DFT results

Within HSE06, an N vacancy near the interface of SiO2 on Si3N4 (model 2) (distance to interface 2 = 6.3 Å, in a-Si3N4, Si coordination number 3) (remark: one site in one model; this method missed its lab check; includes rebonding) is found to have a vertical charge transition level above the VBM of amorphous Si3N4 (charge +1 → 0) of 4.17 eV, an E(q = 0, geometry of q = +1) − E(q = 0, relaxed geometry) of 2.66 eV, a vertical charge transition level above the VBM of amorphous Si3N4 (charge 0 → +1) of -0.02 eV, an E(q = +1, geometry of q = 0) − E(q = +1, relaxed geometry) of 1.54 eV and an offset ΔQ of the potential energy minima in the configuration coordinate diagram, +1/0 of 6.7 amu^½ Å.